| compound | space group | theory | result |
|---|---|---|---|
| Li₅Sc₂TaSb₁₆O₃₂ | C222 | r2SCAN+rVV10 with the gap of HSE06, with independent particles | extinction coefficient κ of the film at a wavelength of 193 nm 1.18; real part of the film's complex refractive index at 193 nm 2.16 |
| olivine-type Mg₂GeS₄ | - | r2SCAN with the gap of HSE06, with independent particles | extinction coefficient κ of the film at a wavelength of 193 nm 1.03; real part of the film's complex refractive index at 193 nm 2.99 |
| zinc niobium sulfide (ZnNb₄S₈) | F-43m | r2SCAN with the gap of HSE06, with independent particles | extinction coefficient κ of the film at a wavelength of 193 nm 2.21; real part of the film's complex refractive index at 193 nm 2.53; thickness for OD 3 at 193 nm 46 nm |
| Re-Os-Ag compound Re₂Os₃Ag | P-6m2 | r2SCAN+rVV10, with independent particles | extinction coefficient κ of the film at a wavelength of 193 nm 2.91; real part of the film's complex refractive index at 193 nm 1.34; thickness for OD 3 at 193 nm 37 nm |
| MgGe3N4 | P212121 | r2SCAN+rVV10 with the gap of HSE06, with independent particles | extinction coefficient κ of the film at a wavelength of 193 nm 1.11; real part of the film's complex refractive index at 193 nm 2.59 |
| Ge₃SiO₄Se₄ | P-4 | r2SCAN with the gap of HSE06, with independent particles | extinction coefficient κ of the film at a wavelength of 193 nm 1.38; real part of the film's complex refractive index at 193 nm 2.38 |
| Hg3As4O8 | P21/c | r2SCAN+rVV10 with the gap of HSE06, with independent particles | extinction coefficient κ of the film at a wavelength of 193 nm 1.10; real part of the film's complex refractive index at 193 nm 2.18 |
| Y2AlTeSeBr3Cl2 | C2 | r2SCAN with the gap of HSE06, with independent particles | extinction coefficient κ of the film at a wavelength of 193 nm 1.22; real part of the film's complex refractive index at 193 nm 2.21 |